With r2SCAN, we obtain for Sc2Rh2In (P4/mbm, tetragonal) a density of 7.51 g/cm³, an energy above competing phases of 107 meV/atom, a cohesive energy of 5.09 eV/atom and a states at Fermi level of 0.70 per eV per atom.
Calculations on ScAsO3 (R-3, rhombohedral) with r2SCAN+rVV10 yield a density of 3.87 g/cm³ and a cohesive energy of 5.72 eV/atom.